Computed values

Crystal & Symmetry & Functional & Result \\
\hline
FeCoZn & No. 156 & PET-OMat-S (machine-learned potential) & C$_{11}$ 248.0 GPa; C$_{12}$ 103.0 GPa; C$_{13}$ 61.68 GPa; C$_{33}$ 282.8 GPa; C$_{44}$ 37.46 GPa \\
LaHf & No. 221 & vdW-DF3-opt2 & C$_{11}$ 56.33 GPa; C$_{12}$ 61.64 GPa; C$_{44}$ 42.39 GPa \\